Simulation summary

[CAM-B3LYP] Rb4Mg4Bi3As in I4mm (remark: doubtful: it includes the strain energy of another functional's geometry): ΔE_mix vs. P4/nmm RbMgAs and P4/nmm RbMgBi = 12.43 meV/atom
[optB88-vdW] Rb4Mg4BiAs3 in I4mm (remark: doubtful: it includes the strain energy of another functional's geometry): ΔE_mix vs. P4/nmm RbMgAs and P4/nmm RbMgBi = 16.38 meV/atom
[r2SCAN+D4] Rb2Mg2BiAs in Imma (remark: doubtful: it includes the strain energy of another functional's geometry): ΔE_mix vs. P4/nmm RbMgAs and P4/nmm RbMgBi = 21.94 meV/atom